{"compound": "Cu (111), bare", "system": "bis(cyclopentadienyl)dimethylhafnium adsorbed on a full inhibitor layer of pyridine (bound by pyridine → C5H4N* + ½ H2; 4.7 per nm²), less one molecule per cell,, 1.48 nm² supercell", "method": "optB88-vdW//r²SCAN+rVV10", "remark": "not checked against measurements", "E_ads of the molecule (negative = bound) [eV]": -0.89}
{"compound": "amorphous HfO2 with 6.7 OH per nm²", "system": "reaction [C8H17S]* + HfCp(NMe2)3 → NMe2* + [C8H17S]Hf(C5H5)(NMe2)2 (HfCp(NMe2)3 = (cyclopentadienyl)tris(dimethylamido)hafnium) at a full inhibitor layer of 1-octanethiol (bound by OctSH + OH* → C8H17S* + H2O; 4.2 per nm²), less one molecule per cell,, 1.19 nm² cell, gas at 10 Pa", "method": "transition-state theory on optB88-vdW//r²SCAN+rVV10", "remark": "not checked against measurements; one patch of a glass that a learned potential made; the separated products may be too high; with estimated vibrations", "lg(k_des/s⁻¹) for gaseous product desorption, T = 250 °C": 10.9}
{"compound": "a-SiO2 (4.1 OH/nm²)", "system": "reaction C6H6O3P* + H* → PhPO3H2 at a full inhibitor layer of phenylphosphonic acid (bound by PhPO3H2 + OH* → PC6H6O3* + H2O; 3.4 per nm²), 1.45 nm² supercell", "method": "r²SCAN+rVV10", "remark": "this method missed its lab check on layers' densities and losses; one patch of a glass that a learned potential made; the saddle may be that of another motion; the slab has a lower form", "activation barrier [eV]": 2.52}
{"compound": "pristine (100) surface of TiN", "system": "inhibitor layer of phenol (bound by phenol → C6H5O* + ½ H2), inhibitor coverage 0.6 nm⁻² (molecules), 1.78 nm² cell", "method": "r²SCAN+rVV10", "remark": "its electronic state is in doubt", "vacuum level relative to the Fermi level, E_vac − EF [eV]": 3.08}
{"compound": "bare NiSi(010), in the setting Pnma, whose b is the shortest axis", "system": "reaction Ru(EtCp)2 → Ru(EtCp)* + EtCp* (Ru(EtCp)2 = bis(ethylcyclopentadienyl)ruthenium) at a full inhibitor layer of (dimethylamino)trimethylsilane (bound by SiMe3(NMe2) → SiC5H14N* + ½ H2; 0.9 per nm²), 1.13 nm² cell", "method": "r²SCAN+rVV10", "remark": "not checked against measurements; the slab has a lower form", "reaction energy before product desorption, relative to the separated reactants [eV]": -1.50}
{"compound": "bare W(110)", "system": "reaction [C4H9S]* + W(CO)6 → [C4H9S]W(CO)5* + CO at a full inhibitor layer of butanethiol (bound by BuSH → C4H9S* + ½ H2; 6.1 per nm²), 1.48 nm² cell, gas at 10 Pa", "method": "transition-state theory on rev-vdW-DF2//r²SCAN+rVV10", "remark": "not checked against measurements; a higher saddle may lie on the way; from a constrained structure, not a true saddle; the true top may be higher; with estimated vibrations", "Arrhenius activation energy of the surface reaction starting from the adsorbed state at 250 °C [eV]": 3.44, "log10 of the first-order rate constant for reaction of the adsorbed species, in s⁻¹, at 250 °C": -24.4, "log10 of the reactive sticking probability at 250 °C": -39.4}
{"compound": "wurtzite CoO(0001) with 5.7 bridging OH per nm² (a model of cobalt's native oxide)", "system": "reaction O-H* + Ru(EtCp)2 → O-Ru(EtCp)* + EtCpH (Ru(EtCp)2 = bis(ethylcyclopentadienyl)ruthenium) at a full inhibitor layer of butylphosphonic acid (bound by BuPO3H2 → PC4H10O3* + H*; 2.8 per nm²), 1.40 nm² cell, gas at 10 Pa", "method": "transition-state theory on r²SCAN+rVV10", "remark": "not checked against measurements; an unconfirmed saddle; with estimated vibrations", "log10(ν / s⁻¹) of the reaction out of the adsorbed state at 250 °C": 13.3, "log10 of the first-order rate constant for reaction of the adsorbed species, in s⁻¹, at 250 °C": -26.8}
{"compound": "a-Si3N4 with an areal density of 4.3 per nm² for NH2 and 4.3 per nm² for NH", "system": "reaction N-H* + CCTBA → N-Co2(CO)6(C6H10·H)* (with further changes of bonds; CCTBA = dicobalt hexacarbonyl tert-butylacetylene), at a gas pressure of 10 Pa, in a 1.16 nm² simulation cell", "method": "transition-state theory on optB88-vdW//r²SCAN+rVV10", "remark": "r2SCAN+rVV10 missed its lab check on sticking probabilities; a higher saddle may lie on the way; a lower path may exist; a lower, reacted state exists; its edge-sharing tetrahedra may be unusually reactive; one patch of a glass that a learned potential made; other bonds change too; the product can fall back, so it assumes a further step that takes 1 s; the slab has a lower form; with estimated vibrations", "log10 of the net turnover frequency in s⁻¹ at 150 °C, neglecting competing reactions": -13.6, "log10 of the net turnover frequency in s⁻¹ at 250 °C, neglecting competing reactions": -11.1, "log10 of the net turnover frequency in s⁻¹ at 350 °C, neglecting competing reactions": -10.5, "log10 of the net turnover frequency in s⁻¹ at 450 °C, neglecting competing reactions": -10.9}
{"compound": "OH- and H-passivated Si(100)-(2×1) with one of each on every dimer and the OH groups lined up on a single side of the row", "system": "reaction Si-H* + MoCl5 → Si-Cl* + MoHCl4 at a full inhibitor layer of (dimethylamino)trimethylsilane (bound by SiMe3(NMe2) + H* → SiC3H9* + C2H7N; 3.4 per nm²), less one molecule per cell,, 1.18 nm² supercell", "method": "r²SCAN+rVV10", "remark": "not checked against measurements; an unconfirmed saddle", "ΔETS (vs. separated reactants) [eV]": 0.36, "ETS(inhibited) − ETS(uninhibited), each at its best site [eV]": 0.77}
{"compound": "amorphous MoO3 with 4.1 OH per nm² (a model of molybdenum's native oxide)", "system": "reaction O-H* + Mo(C6H6)2 → O-Mo(C6H6)(C6H6·H)*, 1.46 nm² cell", "method": "optB88-vdW//r²SCAN+rVV10", "remark": "not checked against measurements; a structure isn't fully relaxed; one patch of a glass that a learned potential made", "reaction energy before product desorption, relative to the separated reactants [eV]": -2.20}
{"compound": "a-InGaZnO4 (6.9 OH/nm²)", "system": "reaction Hf(OtBu)4 → Hf(OtBu)3* + OtBu* (with one of the surface's OH pulled off it and onto the Hf in the product's settled form; Hf(OtBu)4 = tetrakis(tert-butoxo)hafnium), 2.33 nm² supercell", "method": "optB88-vdW//r²SCAN+rVV10", "remark": "not checked against measurements; one patch of a glass that a learned potential made; the slab has a lower form", "E(adsorbed products) − E(separated reactants), with the surface annealed [eV]": -1.96}
{"compound": "bare Ru(0001)", "system": "reaction [C12H28NSi]* + HfCl4 → Cl* + [C12H28NSi]HfCl3* at a full inhibitor layer of (dimethylamino)dimethyl(octyl)silane (bound by SiMe2(nOct)(NMe2) → SiC12H28N* + ½ H2; 1.9 per nm²), 1.57 nm² cell", "method": "rev-vdW-DF2//r²SCAN+rVV10", "remark": "not checked against measurements; an unconfirmed saddle", "ΔETS (vs. separated reactants) [eV]": 0.61, "activation barrier relative to the adsorbed state [eV]": 1.11}
{"compound": "Cu2O(100) with 5.6 bridging OH per nm² (a model of copper's native oxide)", "system": "reaction O-H* + MoO2(acac)2 → O-MoO2(acac)* + Hacac (MoO2(acac)2 = bis(acetylacetonato)dioxomolybdenum), 1.43 nm² cell", "method": "r²SCAN+rVV10", "remark": "not checked against measurements; a structure isn't fully relaxed", "reaction energy before product desorption, relative to the separated reactants [eV]": -1.34, "product desorption energy [eV]": 0.52}
{"compound": "OH-terminated hexagonal La2O3(0001) at a coverage of 10.0 OH nm⁻²", "system": "reaction O-H* + MoO2Cl2 → O-MoOCl2(OH)*, 1.20 nm² supercell", "method": "r²SCAN+rVV10", "remark": "other bonds change too; the slab has a lower form; the surface has many forms, and lower ones may exist", "r(H–O) for the bond formed, product structure [angstrom]": 0.97, "r(Mo–O) for the bond formed, product structure [angstrom]": 1.80}
{"compound": "amorphous Al2O3 with 7.2 OH per nm²", "system": "reaction [C8H11O2Si]* + Mo(CO)6 → [C8H11O2Si]Mo(CO)5* + CO at a full inhibitor layer of trimethoxy(phenyl)silane (bound by SiPh(OMe)3 + H* → SiC8H11O2* + CH4O; 1.8 per nm²), 1.11 nm² cell, gas at 10 Pa", "method": "transition-state theory on ωB97M-V//r²SCAN+rVV10", "remark": "not checked against measurements; one patch of a glass that a learned potential made; the slab has a lower form; with estimated vibrations", "Arrhenius activation energy of the surface reaction starting from the adsorbed state at 250 °C [eV]": 1.25, "log10 of the first-order rate constant for reaction of the adsorbed species, in s⁻¹, at 250 °C": 0.8, "log10 of the back-reaction rate constant in s⁻¹ at 250 °C": 7.4, "log10 of the reactive sticking probability at 250 °C": -9.8}
{"compound": "Mo (110), bare", "system": "MoO2Cl2 adsorbed on a full inhibitor layer of hexanethiol (bound by HexSH → C6H13S* + ½ H2; 5.9 per nm²), less one molecule per cell,, at a gas pressure of 10 Pa, in a 1.54 nm² simulation cell", "method": "transition-state theory on optB88-vdW//r²SCAN+rVV10", "remark": "not checked against measurements; it binds more strongly between the inhibitors; the adsorbed precursor is ionized, so this holds only at about one per cell; the reference layer relaxed to a lower form; with estimated vibrations", "log10 of the fractional coverage of physisorbed or chemisorbed intact molecules in equilibrium with the gas at 400 °C, not counting reactions": -6.7}
{"compound": "distorted cubic TaN(100), bare", "system": "HfCl4 adsorbed on a full inhibitor layer of ethanol (bound by EtOH → C2H5O* + ½ H2; 7.8 per nm²), 1.54 nm² supercell", "method": "r²SCAN+rVV10", "remark": "its electronic state is in doubt; the ideal slab's distortion is peculiar to this cell", "closest Hf···H contact, Hf of the molecule to H of an inhibitor [angstrom]": 3.19, "height of the precursor's Hf relative to the undisturbed layer's topmost non-H atom [angstrom]": 3.6, "Bader net charge of the adsorbate [e]": -0.01}